At the PET-OMat-S (machine-learned potential) level, MnFe2Ni (space group P4mm, tetragonal) (remark: without LO-TO splitting) shows a highest Γ-point phonon frequency of 267 cm^-1.
At the PET-OMat-S (machine-learned potential) level, TiIrP (space group P-62m) (remark: without LO-TO splitting) shows a highest Γ-point phonon frequency of 419 cm^-1.
According to PBEsol, MgSnPAs (space group Cc, monoclinic) (remark: without LO-TO splitting) has a highest Γ-point phonon frequency of 349 cm^-1.
At the rVV10 level, InGa2Te3 (space group Cm, monoclinic) (remark: without LO-TO splitting) shows a highest Γ-point phonon frequency of 248 cm^-1.
At the PET-OMAD-S (machine-learned potential) level, HfW2RuO8 (space group Cmm2, orthorhombic) (remark: without LO-TO splitting) shows a highest Γ-point phonon frequency of 788 cm^-1.
At the PBEsol level, La3Te2S (space group P-3m1, trigonal) (remark: without LO-TO splitting) shows a highest Γ-point phonon frequency of 255 cm^-1.
At the PET-OMat-S (machine-learned potential) level, Sc2Ni6Si (space group P-3m1, trigonal) (remark: without LO-TO splitting) shows a highest Γ-point phonon frequency of 456 cm^-1.
At the SevenNet-l3i5 (machine-learned potential) level, RhGaO4 (space group I41md, tetragonal) (remark: without LO-TO splitting) shows a highest Γ-point phonon frequency of 668 cm^-1.